Calculated properties

r²SCAN predicts that Au6Mg5Cu3 (Amm2) has a density of 10.71 g/cm³, a mean distance to the nearest neighbour of 2.695 Å, a lattice constant a of 4.823 Å, a lattice constant b of 4.820 Å, a lattice constant c of 19.92 Å and a mean distance from Mg to its 10 nearest neighbours of 2.818 Å. HISS gives the point defect Pb_{In} (site 2 of 2) in ordered In0.75Al0.25As (R-3m, rhombohedral) (substitution level 1/12) a density of states within about 0.4 eV of the Fermi level of 0.363 states/eV per atom. r²SCAN gives the point defect S_{F} in F6NaRb2Ti (Fm-3m, cubic) (substitution level 1/24) a mean distance from the doped site to its nearest neighbour of 2.179 Å and a change in volume per atom of 4.307 %. r²SCAN gives the point defect Sn_{Se} in PbSe2 (I4/mcm, tetragonal) (25% Sn doping) a lattice constant a of 6.531 Å, a lattice constant c of 7.977 Å, a mean distance from the doped site to its nearest neighbour of 2.580 Å and a change in volume per atom of 3.667 %. SCAN predicts that the neutral point defect O_{i} in BaO6OsTe (P312, trigonal) (cell size N_atoms = 27) has a net spin moment of the cell of 4 μB and a largest spin moment on one atom of 1.696 μB. PET-OMat-S (machine-learned potential) gives Al3Co2Mn (110) (P4/mmm, tetragonal) (6.0 Å slab) a surface energy of 1.97 J/m2. r²SCAN gives Mg2LaPt2 (I4/mmm) a lattice constant a of 4.124 Å and a lattice constant c of 12.43 Å. GGA-PBEsol gives B2 ErZn (110) (9.9 Å slab) a spin polarisation near the Fermi level of -82.84 % and a largest spin moment on one atom of 2.484 μB. v2-sregTM gives the neutral point defect P_{Co} in CoH2KO5P (Pmn21, orthorhombic) (cell size N_atoms = 40) a net spin moment of the cell of 8.011 μB and a largest spin moment on one atom of 2.488 μB. HISS predicts that a neutral H vacancy (site 4 of 4) in a sheet of CuC3NH4I (40-atom cell) has a calculated gap between filled and empty levels of 1.673 eV, a net spin moment of the cell of 1 μB and a largest spin moment on one atom of 0.165 μB. GGA-PBEsol predicts that the (0001) surface of NbRu3 (P63/mmc) (4.3 Å film) has a work function of 4.78 eV. TM predicts that the (100) surface of TlSbO4 (Cmmm) (13.7 Å film) has a work function of 7.13 eV. LDA predicts that the point defect As_{Te} in Cu2Se2SiTe2Zn (C2, monoclinic) (substitution level 1/12) (remark: doubtful: it includes the strain energy of another functional's geometry) has a substitution energy of 0.45 eV. HSE06 predicts that the neutral point defect Ru_{Ag} in AgAl4CoRu2 (R-3m, rhombohedral) (32-atom host supercell, chemical potentials taken from the elemental phases) (remark: doubtful: it includes the strain energy of another functional's geometry) has a defect formation energy of -3.16 eV. r2SCAN+SOC predicts that the point defect Mo_{Ta} in NiTa (P4/nmm, tetragonal) (substitution level 1/16) has a density of states within about 0.4 eV of the Fermi level of 0.546 states/eV per atom. WC predicts that Zr2TiGe2 (P4/mbm) (remark: doubtful: it includes the strain energy of another functional's geometry) has an energy of formation of -0.84 eV/atom.